Calculated properties

[DD-RSH-CAM] argutite (GeO₂), Pdᵢ (remark: a lower state may be missing; this method missed its lab check on levels): free-to-bound emission linewidth at 300 K (electron capture in charge state +3) = 0.76 eV
[transition-state theory on r²SCAN+rVV10] otherwise pristine GaP(001)-2×4 in the mixed-dimer model, reaction AsH3(g) + CH3* → AsH2* + CH4(g) (exchange with a surface group; the molecule's H atom bonds to the surface group's C atom, and the rest of the molecule stays on the surface) at a surface Ga atom, a neighbouring P bears H, 2.36 nm² cell (remark: not checked against measurements; the barrier may be largely the molecule's release from another site): log10 of the gas-surface reaction rate in s⁻¹ per free site at a reactant gas pressure of 1 Torr and 400 °C = -6.8, log10 of the gas-surface reaction rate in s⁻¹ per free site at a reactant gas pressure of 1 Torr and 550 °C = -5.1, log10 of the gas-surface reaction rate in s⁻¹ per free site at a reactant gas pressure of 1 Torr and 700 °C = -4.0, common logarithm of the rate constant in s⁻¹ for the adsorbed reactant to cross the barrier at 400 °C = -0.6, common logarithm of the rate constant in s⁻¹ for the adsorbed reactant to cross the barrier at 550 °C = 1.6, common logarithm of the rate constant in s⁻¹ for the adsorbed reactant to cross the barrier at 700 °C = 3.2
[r²SCAN+rVV10] amorphous HfO2 with 6.7 OH per nm², C atom (bonded to 3 H and Si) of intact adsorbed SiMeCl3, coverage 0.84 per nm² (remark: one small patch, and a learned potential made the glass; at best metastable, as a reacted form is lower; a bond of the surface opens): internuclear distance of the carbon-hydrogen bond = 1.09 Å, internuclear distance of the carbon-silicon bond = 1.85 Å, height h above the top non-H atom of the adsorbate-free slab = 1.2 Å
[HSE] w-AlN, Zn_Al-Hf_Al complex, charge +1, spin 1/2, about Cs symmetry, nucleus: N with 4 Al at 1.89 to 1.90 Å, 2.92 Å from the atom with the most spin: ¹⁴N isotropic hyperfine coupling constant = 2.64 MHz, dipolar hyperfine coupling T of ¹⁴N (A∥ = A_iso + 2T) = 2.74 MHz, quadrupolar coupling constant CQ for nitrogen-14 = 0.34 MHz, EFG asymmetry parameter η = 0.08, local spin population from Voronoi analysis = 0.048 electrons, spin-up minus spin-down s occupation in the atom's PAW sphere = 0.002 electrons
[TASK] interstitial oxygen near the interface between amorphous HfO₂ and the underlying amorphous In₃GaZn₂O₈, 0.3 Å into the amorphous In3GaZn2O8 from interface 2, bonded to 1 Hf + 1 In + 1 O at charge 0, bonded to 2 Hf + 1 In at charge -2 (remark: one site in one model; shallow levels aren't counted; its depth differs with its charge): stable charge state at the VBM of amorphous In₃GaZn₂O₈ = 0.00 e, defect charge state with the Fermi level at the conduction band edge of amorphous In₃GaZn₂O₈ = -2 e
[HSE06 ΔSCF on r²SCAN geometries] amorphous In-Ga oxide (In:Ga = 1:1), defect-free (remark: such values missed their lab check; a learned potential made the glass): relative chemical shift of the mean O 1s binding energy with respect to Ga 2p, vs. crystalline β-Ga₂O₃, averaged over 8 quenched samples = -0.30 eV, Δ⟨BE(O 1s) − BE(Ga 2p)⟩ vs. crystalline β-Ga₂O₃, lowest of 8 quenched samples = -0.45 eV, Δ(mean ΔBE O 1s − Ga 2p) vs crystalline β-Ga₂O₃, highest among 8 quenched samples = -0.16 eV, 1σ dispersion over 8 quenched configurations of the change in the site-averaged BE difference, O 1s minus Ga 2p = 0.09 eV, Δ(mean ΔBE O 1s − In 3d) vs crystalline In₂O₃, mean of 8 quenched samples = 0.08 eV, lowest shift among 8 quenched samples in the mean O 1s minus In 3d binding-energy difference, referenced to crystalline In₂O₃ = 0.00 eV
[r²SCAN with HSE06 band edges] rhombohedral perovskite AlLaO₃, Coᵢ, in the growth that favours it most, with chemical potentials relative to the elements of 0 eV for Co (remark: a lower state may be missing; an unsure finite-size correction; not checked against measurements): energy of formation for net charge +5 with the electron chemical potential at the VBM = -1.47 eV
[r²SCAN-D4/SMD//B3LYP-D4] the aqueous cleavage of the Si-Ge bond of SiH2(GeH3)-GeH3 (a cluster model of SiGe) by OH⁻, 1 further explicit water, etchant at 1 mol/L, associative path (remark: this method missed its lab check; with so few waters the barrier may be far off; ωB97M-V's barriers for Ge and SiGe are far above those from measured etch rates): Gibbs free energy barrier at 25 °C (largest rise from the reactants or any preceding minimum) = 37.9 kJ/mol, log10 of the Eyring rate constant per bond (s⁻¹) at 25 °C and 1 M etchant = 6.2
[r²SCAN+rVV10] α-cristobalite SiO2(101) with 4.9 single silanols per nm², gain peak (mostly the symmetric C-H stretch of CH3 bonded to C) in the infrared difference spectrum (after less before, reacting groups only, field normal to the surface, 20 cm-1 line width) of the step O-H* + Hf(MeCp)2Me(OMe) → O-Hf(MeCp)Me(OMe)* + MeCpH, 1.6 nm² cell (remark: such values missed their lab check in r2SCAN+rVV10; the product may have lower forms): ω_harm = 3015 1/cm
[HSE06 on r²SCAN geometries] amorphous phase of In-Ga-Zn-O with 1:3:6 cation stoichiometry, Zn atom (bonded to 4 O; 3.26 Å from the defect) at interstitial H (charge -1; as H on metal; nearest metals Zn at 1.7 Å, Ga at 1.9 Å, Zn at 2.1 Å, Ga at 2.4 Å and Zn at 2.9 Å) (remark: such values missed their lab check; a learned potential made the glass; usually not the lowest form at this charge; the sign means little, as η is near 1): C_Q (e²qQ/h) of ⁶⁷Zn = 7.5 MHz
[HSE06 on r²SCAN geometries] amorphous GaZnO_x (Ga/Zn = 2/1), Ga atom (bonded to 4 O; 3.85 Å from the defect) at an O vacancy holding one H (charge -1; as H on metal; the missing O was bonded to 2 Ga and 1 Zn; nearest metals Ga at 1.8 Å, Ga at 1.9 Å, Ga at 3.1 Å, Ga at 3.1 Å and Zn at 3.3 Å) (remark: such values missed their lab check; a learned potential made the glass; metals trap two of the electrons): ⁷¹Ga NMR quadrupolar coupling parameter C_Q = -23.6 MHz
[RPBE//r²SCAN+rVV10] (0001) surface of β-Si₃N₄ covered by 6.0 NH₂ and 6.0 NH per nm², reaction N-H* + N-SiH(NMe2)2* → (N)2SiH(NMe2)* + HNMe2 (later ligand exchange; following N-H* + SiH(NMe2)3 → N-SiH(NMe2)2* + HNMe2; the grafted Si is bonded to one NH of the surface), 1.50 nm² cell (remark: r2SCAN+rVV10 missed its lab check on barriers; a lower path may exist; may be largely strain): Ea, largest rise from a local minimum to a saddle point = 2.31 eV, barrier of the reverse reaction, largest rise from a local minimum to a saddle point = 1.57 eV
[HSE] oxygen interstitial (O_i) in amorphous In-Zn oxide with In:Zn = 1:3, at a site where it rests at charge 0 as a peroxide ion, with O bonded to Zn at 1.98 Å, Zn at 2.04 Å, Zn at 2.42 Å, and O bonded to Zn at 1.98 Å, Zn at 2.04 Å (remark: a learned potential made the glass; not checked against measurements, and a related check on crystals missed; one site in one model; includes a lasting rearrangement of the glass): charge-state transition level (0/-2) referenced to the VBM = 1.54 eV
[r²SCAN+rVV10] Ni(111)/w-ZnO(0001)/Ni(111) capacitor in short circuit, 8 cation planes thick, fcc Ni strained to fit the film, abrupt single-domain model, planes counted from the interface that the polarization points away from (remark: not checked against measurements): local cation–anion polar displacement normal to the interface at cation plane 7 = 0.64 Å, local cation–anion polar displacement normal to the interface at cation plane 8 = 0.72 Å
[r²SCAN] a regular Si atom (as a self-trapping site) near the interface of HfO2/nitrided SiO2 on Si(001), 1.1 Å into the amorphous SiO2 from interface 3, the second interface of SiO2 with HfO2, at a site bonded to 2 N + 2 O, Fermi level at the VBM of Si (remark: one site in one model; not checked against measurements): formation energy of the 0 charge state from the as-built neutral site = 0.00 eV
[harmonic transition-state theory on RPBE//rev-vdW-DF2] MoOCl₄* dissociation to MoCl₄* + O* on Zn/Mo(110) with 14.3 Zn atoms/nm², 1.12 nm² cell (remark: only an estimate, as no saddle converged; may be too fast, as any rise to the separated fragments isn't counted): log10 of the rate constant of the forward reaction in s⁻¹ at 200 °C = -5.7, log10 of the rate constant of the forward reaction in s⁻¹ at 300 °C = -2.5, log10 of the rate constant of the forward reaction in s⁻¹ at 400 °C = -0.2, log10 of the reactive sticking coefficient at 300 °C = -11.2